Task: estimate the hybrid DFT (HSE06) result for Ag2LaSi2 in P4/mmm.
Answer: formation energy from the elements -0.43 eV atom⁻¹

Task: estimate the SevenNet-l3i5 (machine-learned potential) result for rhombohedral Zr2VRe in R-3m.
Answer: formation energy from the elements 0.01 eV atom⁻¹

Task: estimate the SevenNet-0 (machine-learned potential) result for tetragonal ErCoSi in P4/nmm.
Answer: formation energy from the elements -0.80 eV atom⁻¹

Task: estimate the DFT (r2SCAN) result for W3MoC4 in P-6m2.
Answer: formation energy from the elements -0.23 eV atom⁻¹

Task: estimate the RPA@r2SCAN result for NaCaLaH6 in P3.
Answer: formation energy from the elements -0.55 eV atom⁻¹

Q: What does DFT-PBEsol give for orthorhombic ScHf2N2 in Immm (remark: doubtful: two programs disagree under PBEsol)?
A: The formation energy from the elements is -1.58 eV atom⁻¹.

Task: estimate the DFT (LDA) result for ZrTaNb2 in Fm-3m.
Answer: formation energy from the elements 0.06 eV atom⁻¹

Task: estimate the DFT (r2SCAN) result for NbTiCN in R3m.
Answer: formation energy from the elements -1.25 eV atom⁻¹

Task: estimate the hybrid DFT (HSE06) result for NaAgCdPbO4 in I-4.
Answer: formation energy from the elements -0.80 eV atom⁻¹

Task: estimate the DFT (r2SCAN) result for TaCuAl in I4mm.
Answer: formation energy from the elements -0.21 eV atom⁻¹

Q: What does BEEF-vdW give for trigonal SrPbSO6 in P312?
A: The formation energy from the elements is -1.32 eV atom⁻¹.

Q: What does SCAN+rVV10 give for orthorhombic BaYPt2 in Amm2 (remark: doubtful: it includes the strain energy of another functional's geometry)?
A: The formation energy from the elements is -1.01 eV atom⁻¹.

Task: estimate the PET-MAD-S 1.6 (machine-learned potential) result for tetragonal ordered Ba2.5Sr0.5Zn in I4/mmm.
Answer: formation energy from the elements -0.10 eV atom⁻¹

Q: What does MS0 give for orthorhombic InAl3P2As2 in Amm2?
A: The formation energy from the elements is -0.59 eV atom⁻¹.

Q: What does MACE-MPA-0 (machine-learned potential) give for cubic Ca4Ni in Pm-3m?
A: The formation energy from the elements is -0.03 eV atom⁻¹.

Q: What does r2SCAN+D4 give for K3AlGa2Sb3H3 in Cm (remark: doubtful: it includes the strain energy of another functional's geometry)?
A: The formation energy from the elements is -0.40 eV atom⁻¹.

Task: estimate the optB88-vdW result for tetragonal La3FeSb in P4mm.
Answer: formation energy from the elements -0.47 eV atom⁻¹

Task: estimate the MACE-MPA-0+D3(BJ) (machine-learned potential) result for KLiNb2O6 in R3.
Answer: formation energy from the elements -2.61 eV atom⁻¹

Q: What does PET-OMAD-S (machine-learned potential) give for orthorhombic LiGaSTe in I2_12_12_1?
A: The formation energy from the elements is -0.78 eV atom⁻¹.

Task: estimate the PET-OMat-S (machine-learned potential) result for Mg2PbSiBi4 in I-4.
Answer: formation energy from the elements 0.14 eV atom⁻¹

Task: estimate the DFT-PBEsol result for CoAu3 in P4/mmm (remark: not the ground state).
Answer: formation energy from the elements 0.14 eV atom⁻¹

Task: estimate the PET-OMat-S (machine-learned potential) result for hexagonal NaAgLiSb in P6_3mc.
Answer: formation energy from the elements -0.35 eV atom⁻¹

Task: estimate the DFT-PBEsol result for rhombohedral InGaNSb in R3m.
Answer: formation energy from the elements 0.08 eV atom⁻¹

Q: What does DFT (LDA) give for tetragonal Mg2ScSn in P4/mmm?
A: The formation energy from the elements is -0.44 eV atom⁻¹.

Q: What does hybrid DFT (HSE06) give for orthorhombic Sc2TiN3 in Immm?
A: The formation energy from the elements is -2.00 eV atom⁻¹.

Q: What does DFT (r2SCAN) give for tetragonal TiWMo2Si8 in P4/mmm?
A: The formation energy from the elements is -0.41 eV atom⁻¹.

Q: What does DFT-PBEsol give for LiRhTe2 in P-3m1?
A: The formation energy from the elements is -0.61 eV atom⁻¹.

Task: estimate the optPBE-vdW result for triclinic Mg4ZnCdSe6 in P1.
Answer: formation energy from the elements -1.11 eV atom⁻¹

Task: estimate the hybrid DFT (HSE06) result for tetragonal Na2ZnSnTe4 in I-4.
Answer: formation energy from the elements -0.64 eV atom⁻¹

Q: What does optPBE-vdW give for monoclinic Sn2STeSe2 in Cm?
A: The formation energy from the elements is -0.23 eV atom⁻¹.

Q: What does DFT-PBEsol give for tetragonal BeHgGeS4 in I-4?
A: The formation energy from the elements is -0.51 eV atom⁻¹.

Q: What does TM give for orthorhombic TiNbN2 in Pmm2?
A: The formation energy from the elements is -1.38 eV atom⁻¹.